Simulation summary

With DFT (r2SCAN), we obtain for an O atom (bonded to 2 Ga and 2 Zn; 3.70 Å from the defect) at interstitial H (charge +1; as a hydroxyl; nearest metals In at 2.3 Å, Zn at 2.4 Å, Zn at 2.4 Å, Ga at 2.7 Å and In at 2.8 Å) in amorphous InGaZnO4 generated with a cooling rate of 3 K/ps (remark: not checked against measurements; a learned potential made the glass; includes a lasting rearrangement of the glass; without the cell's charged background, about 0.2 eV higher per unit of positive charge; with the core hole its sign may differ) an initial-state O 1s binding-energy shift (relative to its element's mean in the defect-free film) of 0.40 eV and an initial-state O 1s binding-energy shift (relative to the same atom without the defect) of -0.31 eV.